DFT results

| Crystal | Space group | System | Method | Remark | Result |
|---|---|---|---|---|---|
| S monovacancy near the interface of h-BN-capped monolayer MoS2 | - | 1.5 Å into the monolayer MoS2 from interface 1, total charge +1, reaction: H in the S vacancy → the vacancy + H on a nearby anion | r²SCAN+rVV10 | one path at one site in one model; may include a change elsewhere in the stack; only H's modes are counted; not checked against measurements | ZPE(TS) − ZPE(initial state), H isotope 0.008 eV; zero-point energy of the transition state minus that of the reactant state, with deuterium 0.006 eV; ΔZPE of the reverse barrier with hydrogen -0.129 eV; zero-point energy correction to the reverse barrier for deuterium -0.091 eV; ΔZPE of reaction for H 0.137 eV; zero-point energy correction to the reaction energy, with deuterium 0.097 eV |
| CrB-type tantalum monoboride | - | r²SCAN meta-GGA geometry, axes labelled b, a, c from longest to shortest | HSE | - | resistivity–mean free path product for transport along a, constant-λ approximation 19.5 ×10⁻¹⁶ Ω m²; product of bulk resistivity and electron mean free path for current along b, with constant mean free path 13.2 ×10⁻¹⁶ Ω m²; ρλ along the c axis at constant λ 13.0 ×10⁻¹⁶ Ω m²; ρλ product (constant mean free path, from the direction-averaged conductivity) 14.7 ×10⁻¹⁶ Ω m² |
| bixbyite indium sesquioxide | - | beryllium substituting for indium (Be_In), 24d site, 6-fold O coordination, mean distance 2.19 Å | HSE | - | Be–O nearest-neighbour bond length for charge -1 1.61 angstrom; displacement of Be from the lattice site in charge state -1 0.84 angstrom |
| C | Fd-3m | interstitial Na, in the lowest form on its migration path | GGA-PBEsol | the same calculation in r2SCAN missed its lab check | elastic dipole P at charge +1, Fermi level at the valence band maximum, with P_ij = P δ_ij (positive for expansion of the host) 38.8 eV |
| the gas-phase dissociation ZnCl2(NMe3) → ZnCl(NMe3) + Cl | - | - | r²SCAN-D4//ωB97X-D3(BJ) | not checked against measurements | BDE at 0 K 4.63 eV |
| gaseous AgCl(PMe3) | - | name: chloro(trimethylphosphine)silver | PBE0-D3(BJ)//ωB97X-D3(BJ) | not checked against measurements; the ion is at best metastable | vertical electron detachment energy of the anion 0.85 eV |
| pseudomorphic Mo film on V(100) | - | 1 ML coverage | r²SCAN+rVV10 | the slab's magnetism may be an artefact | workfunction 4.06 eV; shortest adlayer–V(substrate) interatomic distance, first adlayer 2.53 angstrom; net atomic charge from Bader analysis, per first-layer atom -0.53 e; abs(m_s) per atom in the topmost layer, Hirshfeld partitioning 0.58 μ_B; d-band centre of the outermost atomic layer, referenced to the Fermi energy 0.05 eV |
| an O vacancy near the interface of Si4O5N2 on Si(001) | - | 2.7 Å into the amorphous Si4O5N2 from interface 2, at a site bonded to 2 Si | HISS | one site in one model; shallow levels aren't counted | most stable charge state over the full Si bandgap 0.00 e |
| bare TiN(100) | - | reaction butanal → C4H7O* + H* (by C-H scission, with the H going to the surface's N), 1.16 nm² cell | optB88-vdW//r²SCAN+rVV10 | not checked against measurements | E(adsorbed products) − E(separated reactants) -0.69 eV |
| cobalt monosilicide | P213, cubic | hydrogen interstitial (H_i) | r²SCAN | not checked against measurements | ΔE_f relative to the most stable H site (Co-rich limit set by E_f = 0 for a native defect) 0.35 eV; ΔE_f relative to the most stable H site (Si-rich limit set by E_f = 0 for a native defect) 0.29 eV; formation energy relative to the most stable H site, at the midpoint of the chemical potential range 0.00 eV |
| gas-phase dissociation TiMeCl⁺ → TiCl⁺ + CH3 | - | - | ωB97M-V//ωB97X-D3(BJ) | not checked against measurements | D(0 K) 2.31 eV |
| the reaction OSiO* → SiO* + O* on Al/Ir-terminated IrAl(110) | - | - | optB88-vdW//rev-vdW-DF2 | not checked against measurements; a pose that displaces a surface atom is lower | energy of reaction with all species adsorbed separately 0.98 eV |
| ferroelectric t-PbTiO3(001) (P4mm) between (001)-oriented platinum plates with no voltage across them | - | 25 cation planes thick, ending in PbO, fcc Pt strained to fit the film, abrupt single-domain model, planes counted from the interface that the polarization points away from | r²SCAN+rVV10 | not checked against measurements | PDOS of cation plane 25 at the Fermi level 0.065 per eV per cation |
| gaseous RuO3 | - | name: ruthenium trioxide | ωB97M-V//ωB97X-D3(BJ) | - | vertical ionization potential 11.23 eV |
| Ti2Cd | I4/mmm, tetragonal | - | PBEsol + Boltzmann transport with electron-phonon scattering | the same calculation in r2SCAN missed its lab check | a-axis phonon-limited resistivity at 295 K 35.3 μΩ cm; ρ_ph along the c axis at 295 K 36.7 μΩ cm; phonon-limited electrical resistivity at 295 K from the direction-averaged conductivity 35.8 μΩ cm; λ_mfp at 295 K, from ρλ/ρ_e-ph 4.82 nm |
| the gas-phase reaction Al(EtCp)(CH3)2 → Al(cyclo[C(CH2CH2)CHCHCHCH])(CH3) + CH4 | - | - | ωB97M-V//PBE0-D3(BJ) | this method missed its lab check on main-group barriers | ΔH‡(298 K), single step 212.6 kJ mol⁻¹ |